formula & symmetry & case & functional & remark & result \\
\hline
polar orthorhombic (Pca21) ZrO2 with Sc on 6.25% of the cation sites and Cl on 3.12% of the anion sites & - & stress-free, one quasi-random Zr30Sc2O62Cl2 cell, uniform polarization reversal with oxygen crossing the cation planes, through Pbcm & PBEsol & not checked against measurements & polarization switching barrier 111.7 meV per formula unit; energy of the switched state referenced to the as-built state, dopants staying on the same sites 1.8 meV per formula unit; P$_{s}$ = ΔP/2 along the c axis 62.2 μC/cm2 \\
MoCl5 adsorbed on bare bixbyite In2O3(111) & - & coverage 0.56 per nm², intact & HSE06-D3//r2SCAN+rVV10 & not checked against measurements; partly dissociated, with a bond stretched by over 18%; at best metastable, as a reacted form is lower in r2SCAN+rVV10; a bond of the surface opens & binding energy to the surface (negative if bound) -3.43 eV \\
Zn interstitial at the a-SiO$_{2}$/a-InGaZnO$_{4}$ interface, structural model 2 & - & 6.6 Å into the amorphous InGaZnO4 from interface 2, bonded to 4 O at charge +2 & HSE06 & one site in one model; the defect moves or rebonds away from this site & total spin magnetic moment (q = +2) 0.00 μB; distance from the Zn atom to its nearest bonded neighbor, O, in the +2 charge state 1.874 angstrom; intrinsic atomic orbital charge, Zn atom, q = +2 1.53 e \\
MgO & - & carbon atom occupying an oxygen lattice site, M$_{tot}$ = 0 μ_B at q = +4, M$_{tot}$ = 1 μ_B at q = +3 & HISS & it has rearranged away from the named sites; one charge is never the lowest (negative U); an unsure charge correction; such values missed their lab check & vertical emission energy for radiative electron capture at charge state +4 2.03 eV; vertical optical ionization energy, electron to the conduction band, initial charge state +3 7.47 eV; vertical emission energy for radiative hole capture at charge state +3 0.34 eV; optical ionization energy (vertical) for hole detrapping from charge +4 5.78 eV \\
the gas-phase ligand exchange Ti(CH3)Cl3 + SiH3N(CH3)2 → Ti(N(CH3)2)Cl3 + SiH3CH3 & - & - & PW6B95-D3(BJ)//ωB97X-D3(BJ) & not checked against measurements & reaction enthalpy ΔH$_{r}$ (298 K) -79.2 kJ/mol \\
an extra O atom in amorphous Ru70Ta30 & - & mean over cells, no tunneling & PBEsol + harmonic transition-state theory on rescaled r2SCAN geometries and vibrations & not checked against measurements; the glass itself settled at a site, which makes this unsure; a most stable site has a host atom moved to another place, and a lower one may have been missed; for H in metallic glasses such barriers are mostly above the measured ones; a learned potential made the glass; may be off by several orders of magnitude & decimal logarithm of diffusivity D in m²·s⁻¹ at T = 25 °C -40.1; decimal logarithm of diffusivity D in m²·s⁻¹ at T = 100 °C -33.4 \\
(2×1)-reconstructed Si$_{0.5}$Ge$_{0.5}$(100) surface with one H bonded to each dimer atom and 4.9 HF per nm² added afterward & - & recoil ejection of H from the surface, H recoil perpendicular to and away from the surface, site 0.91 Å below the outermost atom, 1 H–Ge surface bond, cell area 1.22 nm², 0 K & r2SCAN & - & H–Ge internuclear separation for the bond holding it to the surface before the recoil is applied 1.53 angstrom; initial Bader charge of the H recoil atom -0.26 e \\
ordered In$_{0.5}$Al$_{0.5}$P & P$\bar{4}$m2 & boron at an interstitial site & DD-RSH-CAM & a lower state may be missing; a charge may not be stable; this method missed its lab check on levels & ZPL energy for hole capture by the 0 charge state 1.56 eV; reorganisation energy λ for hole capture by a centre of charge 0 0.33 eV; mean energy of the phonons coupled to hole capture by a centre of charge 0 39 meV; lower limit of the Huang-Rhys parameter for hole capture at q = 0 8.4; classical barrier ΔE$_{b}$ for non-radiative hole capture in the 0 charge state 1.15 eV; emission maximum assuming radiative hole capture by a center of charge 0 1.23 eV \\
gas-phase pre-insertion complex of RhH(CO)$_{4}$ and SiHCl leading to Rh(SiH$_{2}$Cl)(CO)$_{4}$ & - & singlet state & PBE0-D3(BJ)//ωB97X-D3(BJ) & not checked against measurements & 298 K enthalpy referenced to the isolated reactants -43.2 kJ/mol \\
dissociation of adsorbed HBr into adsorbed Br and H on Si-terminated Mo$_{3}$Si(110) precovered with 7.4 Br per nm² & - & supercell area of 1.35 nm² & r2SCAN+rVV10//rev-vdW-DF2 & the same calculation in rev-vdW-DF2 missed its lab check on clean surfaces' barriers; the layer rearranges into a higher form than its reference, and a lower one may exist; it binds differently on the clean surface & ΔΔE_TS (covered − clean, each vs. gas phase) 1.10 eV \\
CH$_{2}$CHC–H bond-breaking step CH$_{3}$CHC* → CH$_{2}$CHC* + H* on Al-terminated D023-ZrAl$_{3}$(110) & - & - & rev-vdW-DF2 & not checked against measurements & ΔE of reaction with adsorbates at infinite separation 0.11 eV \\
gas-phase ion-pair formation e⁻ + MnMe(CO)3 → Mn(CO)3⁺ + CH3⁻ + e⁻ & - & - & CCSD(T)//ωB97X-D3(BJ) & not checked against measurements; some of this molecule's thresholds have a large triples correction; a ground state's spin is unsure & thermochemical onset at 0 K 9.03 eV \\